DFT-r2SCAN run on AlReLi [#129] finished: density = 7.99 g cm⁻³, decomposition energy ΔE_d (compound minus competing phases) = 47 meV per atom, cohesive energy = 4.43 eV atom⁻¹, DOS(E_F) = 0.62 per eV per atom
DFT-PBE run on BaNiAs [P63/mmc], (10-12) surface, no spin finished: specific surface energy = 0.6 J/m²
r²SCAN+rVV10 run on SnNa2TeO6 [#14] finished: total magnetic moment per atom = 0.0 Bohr magnetons per atom
r²SCAN+rVV10 run on CsTa3SnSb4 [P6/mmm], (0001) surface finished: E_vac − E_F = 2.6 eV
DFT-r2SCAN run on Ra2SiS4 [#11] finished: density = 4.95 g cm⁻³, decomposition energy ΔE_d (compound minus competing phases) = 5 meV per atom, cohesive energy = 4.61 eV atom⁻¹
r²SCAN+rVV10 run on GeNF [R-3m] finished: density = 4.55 g cm⁻³, decomposition energy ΔE_d (compound minus competing phases) = 101 meV per atom, cohesive energy = 4.37 eV atom⁻¹
DD-r²SCANH with spin-orbit coupling run on barium metasilicate [#166] finished: DD-r2SCANH minimum direct gap minus fundamental gap = 0.27 eV
r²SCAN+rVV10 run on magnesium bromide chloride (0001) surface [#164] finished: valence band maximum below the vacuum level = 7.7 eV
DFT-r2SCAN run on Al4LaSr [#191] finished: E_form = -0.4 eV atom⁻¹
r²SCAN+rVV10 run on Au2ZnI4 [#88] finished: E_form = -0.3 eV atom⁻¹
DFT-r2SCAN run on tin(II) bromide iodide [#62] finished: density = 4.90 g cm⁻³, cohesive energy = 2.63 eV atom⁻¹
DFT-r2SCAN run on Mg2SiO4 [Fddd] finished: density = 3.21 g cm⁻³, cohesive energy = 5.76 eV atom⁻¹ [measured: Mg2SiO4 (Pnma): density 3.2 g/cm³ (theoretical density)]